Simulation summary

We ran DFT-LDA on ZrCoCuZn (space group F-43m) and found that its density of electronic states g(E) within roughly 0.2 eV on either side of the Fermi level is 0.908 states/eV per atom, its average electron speed at the Fermi level is 3.094 10⁵ m/s and its maximum site-projected spin moment is 0.000 μB. When P4 Sb1 Sc5 (space group Immm) is calculated with DFT-LDA, the density of electronic states g(E) within roughly 0.2 eV on either side of the Fermi level is 0.170 states/eV per atom. We ran optB88-vdW on MgMo2Si2 (space group P4/mbm) and found that its density of electronic states g(E) within roughly 0.2 eV on either side of the Fermi level is 0.234 states/eV per atom. We ran GGA-PBEsol on MgLu3O (space group Pm-3m) and found that its density of electronic states g(E) within roughly 0.2 eV on either side of the Fermi level is 0.525 states/eV per atom, its Voigt–Reuss–Hill shear modulus is 55.41 GPa, its Hill Young's modulus E_H is 135.2 GPa, its elastic tensor component C11 is 146.6 GPa, its elastic tensor component C12 is 47.56 GPa and its elastic tensor component C44 is 59.73 GPa.